Calculated properties

Q: What does r²SCAN on r²SCAN+rVV10 geometries give for an F atom (bonded to Al of the surface; one of 2 alike) of reacted F2 (split into 2 × F (on Al)) on clean Al(111) surface (coverage 0.91 per nm²) (remark: other products may be lower)?
A: The atoms-in-molecules (AIM) charge on F in the ground state is -0.88 e, the F Bader charge (core-hole state, incl. hole charge) is -0.08 e and the adsorbate's uptake of Bader electrons in response to core ionisation (overstates the charge transfer) is 0.20.

Task: estimate the r²SCAN + transition-state theory with a kT/h prefactor result for a dangling bond of Si3≡Si• type near the Si(001)/HfSiO4 interface (0.5 Å into the Si from interface 2, the lower (001) face of Si against HfSiO4, total charge 0, reaction: Si-H + H′2 → Si-H′ + HH′) (remark: one path at one site in one model; the same calculation in HSE06 missed its lab check).
Answer: log10(kf/s⁻¹) with zero-point energy correction at 125 °C -17.5, log10(kf/s⁻¹) with zero-point energy correction at 400 °C -4.8, zero-point-corrected log10 of the reverse reaction rate in s⁻¹ at 125 °C -17.7 and zero-point-corrected log10 of the reverse reaction rate in s⁻¹ at 400 °C -5.0

Task: estimate the DFT-HSE06 result for Mo incorporated on the Ga sublattice in monoclinic Ga2O3 (charge +1, spin 1, on the Ga site with 6 O at a mean 2.00 Å, about C1 symmetry, nucleus: Ga with 6 O at 1.92 to 2.13 Å, 3.16 Å from the atom with the most spin) (remark: the isotropic part lacks core polarization).
Answer: principal value of A(⁶⁹Ga) closest to zero 46.1 MHz, middle principal value of A(⁶⁹Ga) by magnitude 46.1 MHz and gallium-69 hyperfine parameter along the principal axis of strongest coupling 49.8 MHz

Q: What does LAK on r²SCAN geometries give for P63mc AlN containing 3.0×10²¹ cm⁻³ of O_N substitutional defects (6.25% of N sites) (periodic array of neutral dopants, at the undoped r2SCAN lattice, no spin-orbit coupling) (remark: not checked against measurements; the sampled k-points may miss some valleys)?
A: The Fermi level relative to the conduction band minimum of the undoped host at the same electron concentration with a jellium background is 0.975 eV.

Q: What does HISS give for Mo incorporated on the Al sublattice in 2H-AlN (net spin 2 μB at charge +1 and 1 μB at charge 0) (remark: the spin is unsure; such values missed their lab check)?
A: The spectral width of the emission at T = 0 K (e⁻ capture, initial q = +1) is 0.50 eV and the PL band width W(0 K) for hole capture by the 0 state is 0.51 eV.

Q: What does harmonic transition-state theory on rev-vdW-DF2 give for the reaction Rh(CH2CHCH2)3* + O* → Rh(CH2CHCH2)2* + CH2CHCH2O* on Rh(111) precovered with 10.2 O per nm² (1.57 nm² cell) (remark: this method missed its lab check on clean surfaces' barriers; an adsorbed state may be short-lived; only an estimate, as no saddle converged; may be too fast, as any rise to the separated fragments isn't counted)?
A: The common logarithm of the rate constant of the forward reaction in s⁻¹ per site, at 200 °C and unit coverages is 1.2, the common logarithm of the rate constant of the forward reaction in s⁻¹ per site, at 300 °C and unit coverages is 3.4 and the common logarithm of the rate constant of the forward reaction in s⁻¹ per site, at 400 °C and unit coverages is 4.9.

Q: What does DFT-r2SCAN give for a vacancy on the N sublattice next to Mn incorporated on the Ga sublattice in wurtzite GaN (net spin 3 μB at charge +2 and 4 μB at charge +1) (remark: such values missed their lab check)?
A: The E_rel (q = +2, from the q = +1 geometry) is 0.57 eV, the HR factor, q = +2, starting at the q = +1 geometry is 24, the ħω_eff, charge state q = +2, along the +2/+1 configuration coordinate is 19 meV, the E_rel (q = +1, from the q = +2 geometry) is 0.78 eV, the HR factor, q = +1, starting at the q = +2 geometry is 29 and the ħω_eff, charge state q = +1, along the +2/+1 configuration coordinate is 23 meV.

Task: estimate the RPBE on rescaled r²SCAN geometries result for O trapped at a vacancy of Hf in B2 Hf1 (P6/mmm, No. 191) (O next to 1 B, including the vacancy's formation, O taken from H2O with release of H2, removed Hf referred to the pure element) (remark: not checked against measurements).
Answer: energy of solution ΔE_sol (ZPE not included) 7.19 eV and dissolution energy with r2SCAN zero-point correction 7.00 eV

Task: estimate the r²SCAN+rVV10 result for Ti/Cu(111) (single adatom, B step, triangular microfacet).
Answer: nearest-neighbour distance to Cu at the foot of the step 2.53 Å, qB at the foot of the step 1.10 e and size of the Hirshfeld local spin moment at the step foot 1.65 Bohr magnetons

Task: estimate the r²SCAN on r²SCAN+rVV10 geometries result for an F atom (in F4S; bonded to S, and to La of the surface; F-S 1.58 Å, F-surface La 3.00 Å) of reacted SF6 (split into F4S (on La) and 2 × F (on La)) on clean hexagonal La2O3(0001) (coverage 0.83 per nm²) (remark: other products may be lower; a little less sure, as it converged slowly).
Answer: F Bader charge (core-hole state, incl. hole charge) 0.03 e and adsorbate's uptake of Bader electrons in response to core ionisation (overstates the charge transfer) 0.15

Q: What does DFT-HSE06 give for N_O defect near the interface between amorphous HfO2 and the amorphous In3GaZn2O8 beneath it (2.6 Å into the amorphous In3GaZn2O8 from interface 1, at a site bonded to 3 In + 1 Zn) (remark: one site in one model; a metastable level; the glass itself may hold the carrier; includes a wider rearrangement of the stack; not converged with the cell's size; its depth differs with its charge; this method missed its lab check)?
A: The +4/+3 trap level above the valence band edge of amorphous In3GaZn2O8 is 2.08 eV, the E_CBM(a-In3GaZn2O8) − ε(+4/+3) is 0.18 eV, the +4/+3 trap level above the valence band edge of amorphous HfO2 is 2.39 eV, the E_CBM(a-HfO2) − ε(+4/+3) is 3.16 eV, the +3/+2 trap level above the valence band edge of amorphous In3GaZn2O8 is 2.20 eV and the E_CBM(a-In3GaZn2O8) − ε(+3/+2) is 0.07 eV.

Q: What does rev-vdW-DF2 give for Al(CH3)3 on I/Mo(110) at an I precoverage of 5.3 atoms/nm² (1.12 nm² cell)?
A: The Bader charge on the adsorbate (net) is -0.05 e, the change in surface work function after adsorption is 0.32 eV and the harmonic ν_max of the adsorbate is 2999 cm^-1.

Q: What does PBE0-D3(BJ)/SMD//B3LYP-D4 give for cleavage of the GeH-Ge back bond (the Ge-Ge bond) by aqueous OH⁻ at a corner of a ten-atom Ge cluster capped with H, representing a Ge(111) face (3 further explicit waters, etchant at 1 mol/L, direct path with no adduct) (remark: this method missed its lab check; the change with temperature is unreliable; ωB97M-V's barriers for Ge and SiGe are far above those from measured etch rates)?
A: The log10 of the Eyring rate constant per bond (s⁻¹) at 80 °C and 1 M etchant is -7.0.

Q: What does G0W0@ωB97X-D3(BJ)//ωB97X-D3(BJ) give for gaseous GaCl3(CO) (name: carbonyltrichlorogallium) (remark: not checked against measurements)?
A: The ionisation energy of occupied level 8, counted from the highest, degenerate levels grouped is 21.3 eV, the ionisation energy of occupied level 9, counted from the highest, degenerate levels grouped is 24.7 eV, the ionisation energy of occupied level 10, counted from the highest, degenerate levels grouped is 25.5 eV, the ionisation energy of occupied level 11, counted from the highest, degenerate levels grouped is 28.0 eV, the ionisation energy of occupied level 12, counted from the highest, degenerate levels grouped is 28.1 eV and the ionisation energy of occupied level 13, counted from the highest, degenerate levels grouped is 37.7 eV.

Task: estimate the HSE06 on r²SCAN geometries result for an O atom (neighbours Ga at 1.85 Å (which has 4 O), Zn at 2.01 Å (4 O), Zn at 2.07 Å (5 O); 3.06 Å from the defect) at an O vacancy holding one H (charge 0; as H on metal; the missing O was bonded to 1 In, 1 Ga and 1 Zn; nearest metals Zn at 2.3 Å, Ga at 2.4 Å, In at 2.6 Å, Ga at 2.9 Å and Zn at 3.1 Å) in amorphous 1:4:1 indium-gallium-zinc oxide (remark: not checked against measurements; a learned potential made the glass; this form is never the stable one in HSE06).
Answer: isotropic component of the ¹⁷O hyperfine tensor -99.0 MHz, smallest-magnitude ¹⁷O A-tensor principal component -80.0 MHz, intermediate-magnitude principal component of the oxygen-17 hyperfine interaction -80.0 MHz and ¹⁷O HFC tensor principal value of greatest magnitude -137 MHz

Q: What does r²SCAN on HSE06 geometries give for a C self-interstitial next to S incorporated on the C sublattice in 4H-SiC (P6_3mc, No. 186) (4H polytype, charge +1, spin 1/2, on the hexagonal site of C, about C1 symmetry, nucleus: C with 4 Si at 1.86 to 1.89 Å, 2.91 Å from the atom with the most spin)?
A: The spin density integrated over the atom's Voronoi cell is 0.026 electrons.

Q: What does PBE0-D3(BJ)/SMD//B3LYP-D4 give for the silicon nitride wet-etch step in which H2O cleaves the Si-N bond of the model cluster Si(OH)3-NHSiH3 in aqueous solution (4 further explicit waters, in pure water, associative path) (remark: this method missed its lab check; in ωB97M-V/SMD it lies below a neighboring minimum, so is no barrier from that side)?
A: The relative Gibbs energy of TS2 (hydrogen transfer, 25 °C, separated reactants as zero) is 77.7 kJ/mol and the relative free energy of TS3 (2 H transfers, 25 °C, isolated reactants = 0) is 73.2 kJ/mol.

Q: What does r²SCAN on HSE06 geometries give for Ga incorporated on the P sublattice in cubic InP (F-43m, No. 216) (charge -1, spin 1/2, about C1 symmetry, nucleus: Ga with 4 In at 2.52 to 2.68 Å, part of the defect and with the most spin) (remark: the isotropic part lacks core polarization; in a test radical the isotropic part was over 25% off the all-electron value)?
A: The isotropic hf interaction constant a of ⁶⁹Ga is -85.5 MHz and the dipolar hyperfine coupling T(⁶⁹Ga) (A∥ = A_iso + 2T) is 85.7 MHz.

Task: estimate the G0W0@ωB97X-D3(BJ)//ωB97X-D3(BJ) result for gaseous NbO(NH2)2 (name: diamidooxoniobium) (remark: not checked against measurements).
Answer: ionisation energy of occupied level 7, counted from the highest, degenerate levels grouped 13.6 eV, ionisation energy of occupied level 8, counted from the highest, degenerate levels grouped 14.0 eV, ionisation energy of occupied level 9, counted from the highest, degenerate levels grouped 16.6 eV, ionisation energy of occupied level 10, counted from the highest, degenerate levels grouped 26.1 eV and ionisation energy of occupied level 11, counted from the highest, degenerate levels grouped 26.5 eV

Q: What does r²SCAN+rVV10 with PBEsol's Born charges and ε∞ give for anatase TiO2 co-doped with 1 In and 1 P on Ti sites per 16 formula units (lowest arrangement found, stress-free, space group Pm, the ideal anatase cell's axes a ≤ b, single domain at 0 K and fixed strain) (remark: this method missed its lab check; the cell is polar, so this may be a frozen ferroelectric's response)?
A: The large-signal εr (E ∥ a, ±1 MV/cm) is 63.8, the induced polarization P_ind (1 MV/cm, E ∥ a) is 5.56 μC/cm² and the ESD at 1 MV/cm along a is 2.49 J/cm³.

Task: estimate the DFT-r2SCAN result for interstitial O near the interface of amorphous ZrO2 on amorphous Al2O3 (2.7 Å into the amorphous Al2O3 from interface 1, bonded to 1 Al + 1 O at charge +2, bonded to 2 Al + 1 Zr at charge -2, Fermi level at the VBM of amorphous ZrO2, against O2 molecules) (remark: one site in one model; not converged with the cell's size; its depth differs with its charge; not checked against measurements).
Answer: defect formation energy in charge state -1 1.76 eV

Task: estimate the r²SCAN+rVV10//rev-vdW-DF2 result for the reaction N2H4* + CH3O* → CH3OH* + NH2NH* on the Hf/N-terminated HfN(100) surface (remark: not checked against measurements).
Answer: ΔE_rxn (species adsorbed separately) 0.69 eV

Q: What does HSE06 on r²SCAN geometries give for a Ga atom (with a share of the trapped electrons; neighbours O at 1.93, 1.97, 2.04 and 2.25 Å; nearest metal Ga at 2.38 Å; 4.48 Å from the defect) at interstitial H (charge -1; as a hydroxyl; nearest metals Ga at 2.1 Å, Ga at 2.3 Å, In at 2.4 Å, Zn at 2.7 Å and Zn at 3.2 Å) in amorphous In-Ga-Zn oxide (In:Ga:Zn = 2:3:1) (remark: such values missed their lab check; a learned potential made the glass; the structure isn't a minimum in HSE06; metals trap two of the electrons, and in HSE06 such forms are almost never as stable as charge +1)?
A: The ⁷¹Ga NMR quadrupolar coupling parameter C_Q is -14.3 MHz and the quadrupolar asymmetry is 0.78.

Q: What does DFT-PBEsol give for the band of the O-H stretch of hydrogen-bonded OH bonded to Si (the higher in wavenumber of 2 such; one mode per cell) at the reacting site before the step Ge-O-H* + HfCl4 → Ge-O-HfCl3* + HCl (earlier: GeCl4 binds at O-H and loses Cl as HCl, then H2O replaces the grafted group's Cl with OH, releasing HCl (three times)) on α-cristobalite SiO2(101) surface with 4.9 single silanol groups per nm² (1.6 nm² cell)?
A: The average length of the stretching bonds is 0.993 Å.

Q: What does r²SCAN+rVV10 give for Ca-Nb co-doped wurtzite GaN with 25% Ca and 12.5% Nb on the cation sites (stress-free, one quasi-random Ga30Ca12Nb6N48 cell, single domain) (remark: not checked against measurements)?
A: The C11 is 207 GPa, the C12 is 100 GPa, the C13 is 87 GPa, the C33 is 156 GPa and the C44 is 42 GPa.

Q: What does PBEsol on r²SCAN geometries give for interstitial Ti in a-SiCN:H with 39 at.% H (mean over cells' lowest sites) (remark: not checked against measurements; the glass is a bond-switching model; this method may prefer other sites)?
A: The (1+/0) donor level above the valence band is 1.64 eV.

Task: estimate the ωB97M-V//ωB97X-D3(BJ) result for the gas-phase dissociative ionization e⁻ + HfCl(NMe2)2 → HfCl(NMe2) + NMe2⁺ (rearranged) + 2 e⁻ (remark: not checked against measurements; the spin-orbit correction may lower a closed shell slightly too much).
Answer: 0 K thermochemical threshold energy 9.55 eV

Task: estimate the LAK on r²SCAN geometries result for an O atom (bonded to 2 In and 1 Zn; 3.50 Å from the defect) at an O vacancy (charge +2; the missing O was bonded to 4 In; nearest metals In at 2.4 Å, In at 2.5 Å, In at 2.5 Å, In at 2.7 Å and Zn at 3.5 Å) in a-In-Zn-O (cation ratio In:Zn = 2:1) (remark: such values missed their lab check; a learned potential made the glass).
Answer: ¹⁷O quadrupolar coupling constant C_Q 4.51 MHz

Task: estimate the detailed balance with unit sticking on optB88-vdW//rev-vdW-DF2 result for CH3OH adsorbate on Al/Cu-terminated θ-phase CuAl2(101) (remark: the same calculation in rev-vdW-DF2 missed its lab check on binding energies).
Answer: log10 k_des (s⁻¹) at 200 °C 8.7, log10 k_des (s⁻¹) at 300 °C 10.0 and log10 k_des (s⁻¹) at 400 °C 10.8

Task: estimate the r²SCAN on HSE06 geometries result for C incorporated on the O sublattice next to C incorporated on the Al sublattice in α-Al2O3 (R-3c, No. 167) (charge 0, spin 1/2, about C1 symmetry, nucleus: O with 4 Al at 1.86 to 1.98 Å, 2.78 Å from the atom with the most spin).
Answer: ¹⁷O quadrupole coupling constant 2.18 MHz and spin density integrated over the atom's Voronoi cell 0.038 electrons

Q: What does RPBE give for Sn at the (20-21)[1-210] symmetric tilt grain boundary in hcp Ru (one solute atom per 0.72 nm²) (remark: the same calculation in r2SCAN missed its lab check)?
A: The min E_seg vs. substitutional solute in bulk Ru (E_seg < 0: segregation favored) is -0.95 eV.

Task: estimate the rev-vdW-DF2 result for the reaction AlH(MeCp)* → Al(MeCp)* + H* on Al-terminated D023-ZrAl3(110) (remark: this method puts whole depositions too far uphill).
Answer: ΔE_rxn (species adsorbed separately) 0.05 eV